{"compound": "ZrAu4", "space_group": "I4/m", "system": "under biaxial strain of -1% in the (001) plane", "method": "HSE06", "theoretical energy band gap [eV]": 0.00}
{"compound": "Ir4Ni5Pt", "space_group": "Amm2", "method": "r²SCAN", "net spin moment [μB per atom]": 0.23}
{"compound": "Hg3HfSe2Br6", "space_group": "P21/c", "method": "WC", "theoretical energy band gap [eV]": 2.19}
{"compound": "CaIn5O8", "space_group": "F-43m", "system": "at 5 GPa", "method": "r²SCAN", "lattice parameter a [Å]": 9.194, "density [g/cc]": 6.343, "average distance from each atom to its closest neighbor [Å]": 2.168, "shortest O nearest-neighbour distance [Å]": 2.159, "largest O–ligand distance in the first coordination shell [Å]": 2.216, "change in cell volume [%]": -3.275}
{"compound": "RhMgIn3", "space_group": "Pm-3m", "method": "PET-OMat-S (machine-learned potential)", "lowest optical phonon frequency at Γ (imaginary shown as negative) [cm-1]": 32.31}
{"compound": "Sn3Se4", "space_group": "C2/m", "system": "-3% biaxial strain in the (001) plane", "method": "OFR2", "electronic DOS in a window of about ±0.2 eV centered on the Fermi energy [states/eV per atom]": 0.367}
{"compound": "Cr2ZrTi2CO4", "space_group": "Imm2", "system": "in the Cr2ZrTi2CN4 lattice", "method": "PBEsol+DMFT", "largest persistent d-electron local moment in the paramagnet [Bohr magnetons]": 2.748, "maximum equal-time d-shell moment [Bohr magnetons]": 3.194}
{"compound": "Sc2Se3", "space_group": "Fddd", "method": "LDA", "directionally averaged hole effective mass (harmonic mean) [m₀]": 0.311}